Simulation summary

We ran rev-vdW-DF2 on P substituting for Se in NbWSe2Te2 (P-6m2) (1 in 8) (remark: doubtful: it includes the strain energy of another functional's geometry) and found that its substitutional energy is 0.95 eV. When arsenic at the germanium position in GeSi₂ (#164) (site fraction 1/8) is calculated with optB88-vdW (remark: doubtful: it includes the strain energy of another functional's geometry), the substitutional energy is 0.71 eV.